Calculated properties

Calculations on the (100) facet of HfSnO4 (Cmmm) (10.3 Å film) with PBE yield an electron affinity of 6.23 eV. Experimentally, bulk SiC (3C, F-43m) has a band gap of 2.36 eV (approximate). With PBE0@PBE, we obtain for the (110) facet of 3C-SiC (6.2 Å film, hydrogen-capped) a calculated band gap of 4.10 eV. In the lab, unstrained ZnSe (wurtzite, P63mc) shows a band gap of 2.8 eV (0 K, direct). Calculations on wurtzite ZnSe (P63mc) (under +2% of biaxial strain in the (0001) plane) with PBE yield a calculated widest DOS gap near the Fermi level EF of 1.076 eV and a calculated E_gap (HOMO-LUMO) of 1.076 eV. Calculations on Y2TiNiO6 (P2_1/c) with PBE yield a Ti–neighbour distance averaged over the 6 closest atoms of 1.974 Å and a Ni–neighbour distance averaged over the 6 closest atoms of 2.085 Å. Calculations on In4Ga4P2Sb5As (Fmm2) with PET-OMat-S (machine-learned potential) yield a polycrystalline shear modulus in the Voigt-Reuss-Hill approximation of 25.50 GPa, a Hill-averaged Young's modulus of 64.44 GPa, a maximum zone-centre vibrational frequency of the computational cell of 289.7 cm⁻¹ and an In2Ga2PAs3–In2Ga2PSb3 mixing energy (Pmm2 endmembers as reference) of 5.346 meV atom⁻¹. With PET-OMAD-S (machine-learned potential), we obtain for the (100) facet of Zr3Ta2C5 (R-3m) (11.2 Å film) an E_surf of 4.34 J m-2. With HSE06, we obtain for the (11-20) facet of CuGaSTe (R3m) (7.9 Å film) an E_vac − E_VBM of 5.47 eV. Calculations on a neutral lattice vacancy in hexagonal close-packed Re (48-atom cell) with r2SCAN yield a DOS within ~0.4 eV of EF of 0.830 states/eV per atom. With MACE-MPA-0 (machine-learned potential), we obtain for Zr3HfCr2N6 (P-62m) an aggregate shear-wave velocity VS of 3.364 km s⁻¹ and a Debye temperature from elastic wave velocities of 502.0 K. With PBE, we obtain for the (11-20) surface of HgSbTe2 (P-6m2) (7.7 Å film) a work function of 4.51 eV. Calculations on the (100) surface of SrAu2As2 (P4/nmm) (9.0 Å film) with PBEsol yield a DOS within ~0.2 eV of EF of 0.412 states/eV per atom. With r2SCAN, we obtain for the (100) facet of SrPd2Ge2 (I4/mmm) (4.4 Å film) a DOS within ~0.2 eV of EF of 0.705 states/eV per atom.